We ran AM05 on ordered Ta₁.₅Nb₀.₅Mo (#139) (+1% (001) biaxial strain, out-of-plane dimension fixed) and found that its average DOS within approximately ±0.4 eV of the Fermi level is 1.036 states/eV per atom.
We ran rSCAN on B₅AlN₄P₂ (#146) (-0.5% biaxial strain parallel to (0001)) and found that its volume is 9 Å³/atom.
We ran HSE06 hybrid DFT on V3In (P4/mmm) (on the lattice of Nb3In) and found that its average DOS within approximately ±0.2 eV of the Fermi level is 0.699 states/eV per atom and its average Fermi velocity is 3.026 10⁵ m/s.
We ran vdW-DF3-opt2 on auricupride (AuCu₃) and found that its average DOS within approximately ±0.2 eV of the Fermi level is 0.300 states/eV per atom and its average Fermi velocity is 8.562 10⁵ m/s.
We ran r2SCAN+D3(BJ) on In₂GaTe₂S (#99) (3 GPa) and found that its volume is 26 Å³/atom.
When Zr₃Ir₂Si₄ (#12) is calculated with PET-OMat-S (machine-learned potential), the modulus of rigidity (Hill average) is 78.61 GPa, the VRH Young's modulus is 203.6 GPa, the Poisson's ratio from the Hill-averaged bulk and shear moduli is 0.295, the longitudinal sound speed in the polycrystalline material is 5.624 km/s, the transverse acoustic velocity vT in polycrystalline form is 3.032 km/s and the θD from elastic constants is 394.8 K.
We ran r2SCAN+rVV10 on ordered Mg₀.₂₅Cd₀.₇₅S₀.₂₅Se₀.₇₅ (#156) (-4.5% biaxial strain parallel to (0001)) and found that its CBM effective mass is 0.14 m_0.
We ran PBEsol+DMFT on Y₄CoCuS₂ (#38) and found that its computed electronic band gap is 0.0 eV.
We ran PET-OMAD-S+D3(BJ) (machine-learned potential) on C8H4N2S2 (P21/c) (at 6 GPa) (remark: without LO-TO splitting) and found that its highest phonon wavenumber at q = 0 (without LO–TO splitting) is 3119 cm-1.
We ran r2SCAN meta-GGA on kesterite CdCu2GeSe4 (I-4) (on the lattice of MgCu2GeSe4) and found that its strong-absorption onset (α = 10 μm⁻¹) is 1.223 eV, its R at 589 nm is 24.29 %, its index of refraction at 589 nm is 2.616, its absorption index k at 589 nm is 0.864, its index of refraction at 193 nm is 2.152 and its absorption index k at 193 nm is 1.883.
We ran PET-OMat-S (machine-learned potential) on AgAl₃Bi₂Se₂ (#115) (1 GPa) and found that its volume is 29 Å³/atom.
When Fe₃Rh₄Si (#139) is calculated with r2SCAN meta-GGA, the ΔHf is -0.4 eV atom⁻¹.